Computed values

Task: estimate the SevenNet-l3i5 (machine-learned potential) result for orthorhombic YBO2Se (space group Cmc21, No. 36).
Answer: V/N 20 Å³/atom

Task: estimate the HSE06 result for cubic MoV (space group Pm-3m, No. 221) (superlattice period 1 + 1).
Answer: calculated bandgap energy 0.0 eV

Task: estimate the HSE12s result for fct iron platinum (uniaxially strained by +3% along [100], zero transverse strain).
Answer: calculated bandgap energy 0.0 eV

Q: What does r2SCAN give for orthorhombic ZnCaSrAs2 (space group Cmc21, No. 36)?
A: The formation energy is -1.2 eV atom⁻¹.